Q: What does HISS give for CrB-type manganese monoboride (+0.8% biaxial strain in the (010) plane)?
A: The computed E_gap is 0.0 eV.
Experiment gives unstrained MnB (Pnma) a band gap of 0 eV (a metal, no gap).

Q: What does HSE06 give for Mo6Al7 (R-3m)?
A: The density of states within about 0.4 eV of the Fermi energy is 0.420 states/eV per atom.

Q: What does LAK give for CaGaP2O8 (C2/m) (remark: doubtful: it includes the strain energy of another functional's geometry)?
A: The formation energy from the elements is -2.5 eV per atom.

Task: estimate the HSE06 result for Ag2HfS2Se (C2/m) (+1% uniaxial strain along [010]).
Answer: computed smallest direct gap 2.121 eV, strain-induced change in total energy 0.780 meV per atom and uniaxial stress σ (positive in tension) 0.643 GPa

Task: estimate the LDA result for Cd3HgS4 (Amm2) (+1.5% biaxial strain in the (010) plane, other dimensions held).
Answer: CBM effective mass 0.09 mₑ

Task: estimate the r2SCAN+D3(BJ) result for LiYI4 (C2/m).
Answer: formation energy from the elements -1.8 eV per atom

Task: estimate the r2SCAN result for Au3Ag7 (No. 12).
Answer: bulk elastic modulus 117 GPa

Q: What does HISS give for TiTa2W8 (C2/m)?
A: The V/N is 16 Å^3/atom.

Q: What does PBEsol give for Mn3SnN (No. 63)?
A: The density is 8.179 g/cm³, the mean distance to the closest neighbouring atom is 2.064 Å, the lattice constant a is 2.980 Å, the unit-cell edge length b is 10.51 Å, the c lattice constant is 7.717 Å and the ⟨d⟩ from the Mn site to its 2 NNs is 1.935 Å.

Q: What does PET-OMat-S (machine-learned potential) give for TiAg (No. 166)?
A: The modulus of rigidity (Hill average) is 29.78 GPa, the Hill Young's modulus E_H is 81.51 GPa, the total energy with respect to the P4/mmm structure is 48.99 meV per atom, the isotropic Poisson ratio (VRH) is 0.369, the speed of sound (longitudinal, polycrystalline) is 4.373 km/s and the polycrystalline shear wave velocity is 1.995 km/s.

Task: estimate the GW (G0W0@r2SCAN) result for HfZrMo4O16 (No. 5) (+1% biaxial strain in the (001) plane, other dimensions held).
Answer: computed smallest direct gap 4.661 eV and median photon energy hν for optical transitions 8.583 eV

Task: estimate the LDA result for CdZnS2 (No. 156) (+2% biaxial strain in the (0001) plane, other dimensions held).
Answer: CBM effective mass 0.14 mₑ